At the PBEsol on HSE06 bands + SOC level, tetragonal AlBaLiSb2 in I-4m2 shows a one-third of the trace of the electron mobility tensor at 300 K of 89.59 cm2/V·s, a μ_e,ab (300 K) of 121.8 cm2/V·s, a μ_e,∥c (300 K) of 25.19 cm2/V·s, a directionally averaged hole mobility at 300 K of 109.8 cm2/V·s, a μ_h (⊥ c, 300 K) of 63.06 cm2/V·s and a hole mobility parallel to c at T = 300 K of 203.4 cm2/V·s.